Computed values

- C₂₂H₂₄CuN₁₄O₆ [No. 2]: r2SCAN+rVV10 depth of the opposite-spin VBM below the overall VBM 0.41 eV, fully spin-polarised energy range at the bottom of the conduction band 0.95 eV
- W₂CrO₆ [No. 143]: r2SCAN+U depth of the opposite-spin VBM below the overall VBM 2.61 eV, fully spin-polarised energy range at the bottom of the conduction band 0.79 eV
- C₁₈H₁₆CuNa₂O₁₆ [No. 2]: r2SCAN+rVV10 depth of the opposite-spin VBM below the overall VBM 0.43 eV, fully spin-polarised energy range at the bottom of the conduction band 1.35 eV
- CoNiLa₂O₆ [No. 14]: r2SCAN+U depth of the opposite-spin VBM below the overall VBM 0.57 eV, fully spin-polarised energy range at the bottom of the conduction band 0.99 eV
- CrNa₃O₄ [No. 4]: r2SCAN+U depth of the opposite-spin VBM below the overall VBM 2.44 eV, fully spin-polarised energy range at the bottom of the conduction band 0.86 eV
- NaCu2ZrCl8 [P-1]: r2SCAN+U+rVV10 depth of the opposite-spin VBM below the overall VBM 0.73 eV, fully spin-polarised energy range at the bottom of the conduction band 2.24 eV
- TlFe₃S₂O₁₄H₆ [No. 166]: r2SCAN+U depth of the opposite-spin VBM below the overall VBM 0.09 eV, fully spin-polarised energy range at the bottom of the conduction band 0.19 eV
- Mn₂LiSbO₆ [No. 146]: r2SCAN+U depth of the opposite-spin VBM below the overall VBM 1.90 eV, fully spin-polarised energy range at the bottom of the conduction band 1.01 eV
- VPO₄ [No. 9]: r2SCAN+U depth of the opposite-spin VBM below the overall VBM 1.53 eV, fully spin-polarised energy range at the bottom of the conduction band 1.22 eV
- KNiIrBr6 [P312]: r2SCAN+U+rVV10 depth of the opposite-spin VBM below the overall VBM 0.01 eV, fully spin-polarised energy range at the bottom of the conduction band 0.20 eV
- Sn₂NpGaBr₈ [No. 10]: r2SCAN+U depth of the opposite-spin VBM below the overall VBM 0.23 eV, fully spin-polarised energy range at the bottom of the conduction band 0.06 eV
- PuCe₂K₃Se₆ [No. 12]: r2SCAN+rVV10 depth of the opposite-spin VBM below the overall VBM 1.61 eV, fully spin-polarised energy range at the bottom of the conduction band 0.79 eV
- Bi₂Eu₂KRb [No. 99]: r2SCAN+rVV10 depth of the opposite-spin VBM below the overall VBM 0.91 eV, fully spin-polarised energy range at the bottom of the conduction band 0.06 eV
- ordered inverse spinel MnMg₂O₄: r2SCAN+U depth of the opposite-spin VBM below the overall VBM 0.26 eV, fully spin-polarised energy range at the bottom of the conduction band 0.80 eV
- MnTi4(PO4)6 [R-3]: r2SCAN+U depth of the opposite-spin VBM below the overall VBM 0.11 eV, fully spin-polarised energy range at the bottom of the conduction band 0.02 eV
- Tl₂Co(SO₄)₂·6H₂O [No. 14]: r2SCAN+U depth of the opposite-spin VBM below the overall VBM 0.28 eV, fully spin-polarised energy range at the bottom of the conduction band 0.66 eV